At the r²SCAN on HSE06 geometries level, the Mg-Ge pair (Mg_Ga–Ge_Ga) in beta-Ga2O3 (C2/m) (+1 charge state, spin-1/2, at Ga sites with 4 and 6 O neighbors at average distances of 1.84 and 2.00 Å respectively, near-C1 symmetry) shows a N↑ − N↓ summed over all Ga atoms of -0.03 electrons, a N↑ − N↓ summed over all Ge atoms of 0.00 electrons, a N↑ − N↓ summed over all Mg atoms of 0.00 electrons and a N↑ − N↓ summed over all O atoms of 1.03 electrons.

At the r²SCAN on HSE06 geometries level, the vacancy-O pair (V_Ga–O_P) in zincblende GaP (F-43m) (q = -1, S = 1/2, approximately C1 symmetry) shows a N↑ − N↓ summed over all Ga atoms of 0.10 electrons, a N↑ − N↓ summed over all O atoms of 0.00 electrons and a N↑ − N↓ summed over all P atoms of 0.90 electrons.

According to DD-PBE0 on HSE06 geometries, the S-Mn pair (S_N–Mn_Ga) in α-GaN (defect charge +1, total spin 2, approximate point group Cs) has a N↑ − N↓ summed over all Ga atoms of 0.11 electrons, a N↑ − N↓ summed over all Mn atoms of 3.71 electrons, a N↑ − N↓ summed over all N atoms of 0.12 electrons and a N↑ − N↓ summed over all S atoms of 0.07 electrons.